Calculated properties

Compound; Space group; Case; Theory; Result; experiment
WRh2Al; P4/mmm, no. 123; -1% biaxial strain in the (100) plane; DFT-LDA; volume 13.4 Å^3/atom; -
Sc6ZrTi; Pmm2, no. 25; -; rSCAN; net magnetic moment μ 0.00 μB/atom; -
potassium hexafluoroantimonate; R-3, no. 148; -; N12; "stiffness matrix element C33 21.08 GPa; stiffness matrix element C44 6.46 GPa; isotropic Poisson ratio (VRH) 0.299; aggregate compressional wave velocity VP 2.259 km/s; polycrystalline shear wave velocity 1.210 km/s; θD from the mean sound velocity 160.5 K"; -
Cr6InP; Pm-3, no. 200; -; AM05; DOS within ~0.2 eV of EF 0.705 states/eV per atom; -
villiaumite (sodium fluoride); -; -1.6% biaxial strain in the (001) plane; DFT (PBEsol); "minimum optical phonon frequency ω_min at the Γ point (imaginary modes negative) 225.4 cm⁻¹; average high-frequency dielectric constant 1.889; mean long-wavelength refractive index 1.374; birefringence (ne − no) 0.004"; "unstrained NaF (Fm-3m): electronic permittivity = 1.7 (table mostly at 300 K); unstrained NaF (NaCl structure, Fm-3m): refractive index = 1.3258 (at 589 nm, 298 K)"
Rb2KNF6; Fm-3m, no. 225; -; DFT-LDA; bulk modulus K 55 GPa; -
Ga6NP5; P3m1, no. 156; +0.5% biaxial strain in the (0001) plane; GFN1-xTB (tight binding); "energy relative to the unstrained structure 0.505 meV per atom; half-trace of the in-plane stress tensor (compression negative) 0.762 GPa"; -
hexagonal gadolinium oxide; P-3m1, no. 164; +3.6% shear strain between [11-20] and [1-100]; PET-OMat-S (machine-learned potential); "energy relative to the unstrained structure 2.516 meV per atom; stress in shear 1.603 GPa"; -